Crystal & System & Functional & Remark & Result \\
\hline
clean (111) surface of platinum & surface Pt atom (bonded to 9 Pt, and to N of the adsorbate; 0.2 Å above the adsorbate-free surface's top heavy atom; one of 2 alike) beside the adsorbed product of the step SiMe3(NMe2) → SiMe3* + NMe2*, 0.94 nm⁻² coverage & RPBE ΔSCF on r2SCAN+rVV10 geometries & its lab check passed, but had no case like this; the program warned about the relaxation's electronic state; the product may have lower forms & binding energy E$_{b}$ of the platinum 4f7/2 level with respect to the Fermi energy after calibration to one experimental line 71.27 eV; Pt 4f7/2 binding energy shift relative to the substrate peak 0.21 eV \\
Ru(0001) surface with a 1/4 ML p(2×2) oxygen adlayer in hcp hollow sites & Pt atom (in C8H13Pt; bonded to 7 C, and to 2 Ru of the surface) of the adsorbed product of the step Pt(MeCp)Me3 → Pt(MeCp)Me2* + Me*, 0.99 nm⁻² coverage & PBEsol ΔSCF on r2SCAN+rVV10 geometries & its lab check passed, but had no case like this; its calibration, in a metal, may not carry over; the product may have lower forms; less sure for a transition metal in a compound & binding energy E$_{b}$ of the platinum 4f7/2 level with respect to the Fermi energy after calibration to one experimental line 72.49 eV \\
bare amorphous InGaZnO4 & Pt atom (bonded to 8 C) of intact adsorbed Pt(MeCp)Me3, coverage 0.86 per nm² & PBEsol ΔSCF on r2SCAN+rVV10 geometries & its lab check passed, but had no case like this; one small patch, and a learned potential made the glass; its calibration, in a metal, may not carry over; less sure for a transition metal in a compound & E$_{B}$(Pt 4f7/2) (adsorbate-free surface E$_{vac}$ = 0, calibrated to one experimental line) 79.29 eV \\
clean (111) surface of iridium & Pt atom (in C8H13Pt; bonded to 4 C, and to 3 Ir of the surface) of the adsorbed product of the step Pt(MeCp)Me3 → Pt(MeCp)Me2* + Me*, 0.98 nm⁻² coverage & PBEsol ΔSCF on r2SCAN+rVV10 geometries & its lab check passed, but had no case like this; its calibration, in a metal, may not carry over; the product may have lower forms; less sure for a transition metal in a compound & binding energy E$_{b}$ of the platinum 4f7/2 level with respect to the Fermi energy after calibration to one experimental line 71.91 eV \\
bare Mo(110) & Pt atom (in C8H13Pt; bonded to 3 C, and to 3 Mo of the surface) of the adsorbed product of the step Pt(MeCp)Me3 → Pt(MeCp)Me2* + Me*, coverage 0.89 per nm² & r2SCAN ΔSCF on r2SCAN+rVV10 geometries & its lab check passed, but had no case like this; its calibration, in a metal, may not carry over; the product may have lower forms; less sure for a transition metal in a compound & binding energy E$_{b}$ of the platinum 4f7/2 level with respect to the Fermi energy after calibration to one experimental line 72.25 eV \\
clean RuAl(110) & Pt atom (bonded to 3 C, and to 2 Al and 2 Ru of the surface) of intact adsorbed Pt(MeCp)Me3, 1.00 nm⁻² coverage & RPBE ΔSCF on r2SCAN+rVV10 geometries & its lab check passed, but had no case like this; partly dissociated, with a bond stretched by over 18%; its calibration, in a metal, may not carry over; at best metastable, as a reacted form is lower; less sure for a transition metal in a compound & binding energy E$_{b}$ of the platinum 4f7/2 level with respect to the Fermi energy after calibration to one experimental line 72.07 eV \\
clean NiSi(010) (Pnma setting, b the shortest axis) & Pt atom (in C8H13Pt; bonded to 7 C, and to Si of the surface) of reacted Pt(MeCp)Me3 (split into C8H13Pt (on Si) and CH3 (on Si)), 0.89 nm⁻² coverage & PBEsol ΔSCF on r2SCAN+rVV10 geometries & its lab check passed, but had no case like this; the thin slab distorts; the surface is metastable, as it has a lower form; its calibration, in a metal, may not carry over; other products may be lower; less sure for a transition metal in a compound & binding energy E$_{b}$ of the platinum 4f7/2 level with respect to the Fermi energy after calibration to one experimental line 72.99 eV \\